Computed values

We ran LDA + Kubo-Greenwood on PBEsol geometries on a random distribution of Pd on the Rh sublattice of elemental rhodium in Fm-3m (5.8 per 100 lattice sites, atoms at rest, averaged over directions) and found that its residual resistivity ρ_0 is 3.8 μΩ-cm and its ρ_res/c (c = defect concentration) is 0.66 μΩ cm per % of sites.
We ran r2SCAN + Kubo-Greenwood on PBEsol geometries on randomly placed Ga atoms on Al sites in Al in Fm-3m (25.0 per 100 lattice sites, atoms at rest, averaged over directions) (remark: a cell changed shape, which a film might not allow) and found that its residual resistivity ρ_0 is 3.3 μΩ-cm and its ρ_res/c (c = defect concentration) is 0.13 μΩ cm per % of sites.
When a random distribution of Si on the Al sublattice of scandium trialuminide in Pm-3m (12.0 per 100 lattice sites, or 16% of the Al sites, atoms at rest, averaged over directions) is calculated with LDA + Kubo-Greenwood on PBEsol geometries, the residual resistivity ρ_0 is 20.5 μΩ-cm and the ρ_res/c (c = defect concentration) is 1.7 μΩ cm per % of sites.
We ran r2SCAN + Kubo-Greenwood on PBEsol geometries on a random distribution of S on the Cu sublattice of copper in Fm-3m (2.9 per 100 lattice sites, atoms at rest, averaged over directions) and found that its residual resistivity ρ_0 is 22.2 μΩ-cm and its ρ_res/c (c = defect concentration) is 7.7 μΩ cm per % of sites.
We ran PBEsol + Kubo-Greenwood on a random distribution of Cl on the Al sublattice of copper dialuminide in I4/mcm (11.9 per 100 lattice sites, or 18% of the Al sites, atoms at rest, averaged over directions) (remark: the lattice partly rebuilt itself on relaxing; a cell changed shape, which a film might not allow) and found that its residual resistivity ρ_0 is 114 μΩ-cm and its ρ_res/c (c = defect concentration) is 9.6 μΩ cm per % of sites.
We ran PBEsol + Kubo-Greenwood on a random distribution of F on the N sublattice of zirconium(III) nitride in Fm-3m (12.0 per 100 lattice sites, or 24% of the N sites, atoms at rest, averaged over directions) (remark: many defects may have changed form on relaxing) and found that its residual resistivity ρ_0 is 123 μΩ-cm and its ρ_res/c (c = defect concentration) is 10 μΩ cm per % of sites.
When a random distribution of Mo on the Ni sublattice of nickel monoaluminide in Pm-3m (2.8 per 100 lattice sites, or 6% of the Ni sites, atoms at rest, averaged over directions) is calculated with LDA + Kubo-Greenwood on PBEsol geometries, the residual resistivity ρ_0 is 35.7 μΩ-cm and the ρ_res/c (c = defect concentration) is 13 μΩ cm per % of sites.
We ran r2SCAN + Kubo-Greenwood on PBEsol geometries on antisite mixing between the sublattices of Al₂La in Fd-3m (long-range order parameter 0.01, where 1 is ordered and 0 random, atoms at rest, averaged over directions) (remark: not checked against measurements; the lattice partly rebuilt itself on relaxing; a cell changed shape, which a film might not allow; not fully relaxed) and found that its residual resistivity ρ_0 is 164 μΩ-cm.